{"formula": "sapphire (Al₂O₃)", "case": "Zr_Al–Zr_Al complex, charge state 0", "xc": "r2SCAN meta-GGA", "remark": "such values missed their lab check; the ground state's spin is unsure", "initial-state chemical shift of the O 1s binding energy with respect to the defect-free host, averaged over 3 atoms located 1.7 Å from the center of the defect [eV]": -0.05, "initial-state chemical shift of the O 1s binding energy with respect to the defect-free host, averaged over 6 atoms located 2.9 Å from the center of the defect [eV]": -0.09, "initial-state chemical shift of the O 1s binding energy with respect to the defect-free host, averaged over 2 atoms located 4.6 Å from the center of the defect [eV]": 0.08}
{"formula": "TiSi₂ (Strukturbericht C54), (113) twin boundary, Zr on Ti site", "case": "areal solute density 1/0.72 nm⁻², indices referred to a cell with a < b < c", "xc": "RPBE", "remark": "not checked against measurements", "ΔE_seg for the lowest-energy segregation site, bulk TiSi₂ substitutional reference (negative = attractive) [eV]": -0.36}
{"formula": "monoclinic Ga₂O₃", "case": "point defect Sr_Ga, charge +1, spin 1, on the Ga site with 6 O at a mean 2.00 Å, about Cs symmetry, nucleus: Ga with 4 O at 1.81 to 1.89 Å, 1.89 Å from the atom with the most spin, mean of 2 alike", "xc": "HSE06 hybrid DFT", "remark": "a lower, rearranged state exists; the isotropic part lacks core polarization", "gallium-69 contact hyperfine constant [MHz]": -30.5, "Ga-69 dipolar hyperfine constant A_dip (A∥ = A_iso + 2A_dip) [MHz]": 0.64}
{"formula": "2H-AlN", "case": "Be_Al–Ca_Al complex, charge -1, spin 1/2, about C1 symmetry, nucleus: N with 1 Be at 1.80 Å and 3 Al at 1.88 to 1.89 Å, 2.62 Å from the atom with the most spin", "xc": "HSE06 hybrid DFT", "atomic p spin population ρp (PAW sphere) [electrons]": 0.079}
{"formula": "monoclinic ZrO₂", "case": "point defect Pt_Zr, net magnetization 0 μB (q = -2), 1 μB (q = -3)", "xc": "HISS", "remark": "one charge is never the lowest (negative U); such values missed their lab check", "vertical absorption energy for exciting an electron from the defect at charge -3 to the conduction band [eV]": 2.10}
{"formula": "cubic AuAl₂", "sg": "No. 225", "case": "Bi diffusion via vacancies, substituting for Al, as a complex with a vacant Al site", "xc": "optB86b-vdW on r2SCAN geometries", "remark": "not checked against measurements; an upper bound; activation energies built on it missed their lab check", "3D migration barrier [eV]": 0.95, "highest transition-state energy among the impurity hops, referenced to the ground-state impurity–vacancy complex [eV]": 0.68}
{"formula": "uncovered (111) face of palladium", "case": "surface Pd atom (bonded to 9 Pd, and to Si of the adsorbate; level with the adsorbate-free surface's top heavy atom; one of 2 alike) beside reacted SiHCl3 (split into Cl3Si (on Pd) and H (on Pd)), areal coverage of 0.95 per square nanometer", "xc": "RPBE ΔSCF on r2SCAN+rVV10 geometries", "remark": "its lab check passed, but had no case like this; other products may be lower", "Pd 3d5/2 BE (vs. EF, one-point calibration to experiment) [eV]": 335.38, "palladium 3d5/2 core-electron binding energy shift (ΔCEBE) from the same level in the substrate [eV]": 0.29}
{"formula": "a-InZnO (In:Zn = 1:1)", "case": "O atom (of a hydroxyl; neighbours Zn at 2.01 Å (which has 4 O), Zn at 2.07 Å (5 O), In at 2.48 Å (5 O); H at 0.978 Å; 0.98 Å from the defect) at interstitial H (charge -1; as a hydroxyl; nearest metals Zn at 2.4 Å, Zn at 2.5 Å, Zn at 2.8 Å, Zn at 2.8 Å and Zn at 2.8 Å)", "xc": "HSE06 on r2SCAN geometries", "remark": "such values missed their lab check; a learned potential made the glass; it may ionize in a larger cell; metals trap two of the electrons, and in HSE06 such forms are almost never as stable as charge +1", "nuclear quadrupole coupling constant C_Q of ¹⁷O [MHz]": -5.54, "EFG tensor asymmetry": 0.15}
{"formula": "clean monoclinic HfO₂(1̄11) surface", "case": "N atom (bonded to 2 C and Zr, and to Hf of the surface; N-C 1.46 to 1.48 Å, N-Zr 2.37 Å, N-surface Hf 2.37 Å) of intact adsorbed ZrCp(NMe2)3, areal coverage of 0.76 per square nanometer", "xc": "PBEsol ΔSCF on r2SCAN+rVV10 geometries", "remark": "its lab check passed, but had no case like this", "N 1s binding energy (referenced to the vacuum level of the adsorbate-free surface, calibrated to one measured line) [eV]": 403.35}
{"formula": "amorphous In-Ga oxide (In:Ga = 3:1)", "case": "O atom (bonded to 3 In and 1 Ga; 2.60 Å from the defect) at an O vacancy holding one H (charge -1; as H on metal; the missing O was bonded to 4 In; nearest metals In at 2.0 Å, In at 2.3 Å, In at 2.3 Å, In at 2.3 Å and In at 3.6 Å)", "xc": "r2SCAN meta-GGA", "remark": "such values missed their lab check; a learned potential made the glass; it may ionize in a larger cell; metals trap two of the electrons, and in HSE06 such forms are almost never as stable as charge +1", "nuclear quadrupole coupling constant C_Q of ¹⁷O [MHz]": 2.03, "EFG tensor asymmetry": 0.88}
{"formula": "β-Si₃N₄(0001) termination carrying 6.0 NH₂ + 6.0 NH per nm²", "case": "C atom (in a molecule with no bond to the surface; bonded to 3 H and O) of intact adsorbed Hf(MeCp)2Me(OMe), areal coverage of 0.67 per square nanometer", "xc": "r2SCAN ΔSCF on r2SCAN+rVV10 geometries", "remark": "not checked against measurements", "core-level C 1s binding-energy shift (relative to C bonded to 3 H and O in gaseous Hf(MeCp)2Me(OMe)) [eV]": -1.33, "initial-state part of the C 1s shift (relative to C bonded to 3 H and O in gaseous Hf(MeCp)2Me(OMe)) [eV]": -0.37, "final-state (screening) part of the C 1s shift (relative to C bonded to 3 H and O in gaseous Hf(MeCp)2Me(OMe)) [eV]": -0.96}
{"formula": "Cl-covered GaN(0001), θ = 0.75 per top Ga atom", "case": "recoil ejection of GaCl from the surface, 8.724 eV recoil along the outward surface normal applied to GaCl as a unit, bridging ligands included, 3 Ga-N, 1 Ga-Cl and 1 Cl-Ga surface bonds, Ga 2.12 Å beneath the topmost atom, 1.05 nm² supercell, T = 0 K, single MD trajectory", "xc": "r2SCAN molecular dynamics", "remark": "may be off, as the trajectory didn't conserve energy well", "PE gain (t = 201.44 fs) [eV]": 6.34, "PE gain (t = 274.42 fs) [eV]": 6.71, "PE gain (t = 395.12 fs) [eV]": 6.79, "PE gain (t = 456.87 fs) [eV]": 6.38}